DFT results

Q: What does r²SCAN on r²SCAN+rVV10 geometries give for a slab model of the monoclinic HfO$_2$ (001) surface (P21/c, free-standing, 6 cation layers) (2×1, bare, 1 Be for Hf and 1 O vacancy per cell (53 Å²), dopants in the cation layer just beneath the outermost one) (remark: the same calculation in r2SCAN+rVV10 missed its lab check; the doped film is only metastable with the dopants in the middle)?
A: The Be segregation energy relative to the film center, negative when favorable is -0.986 eV per Be.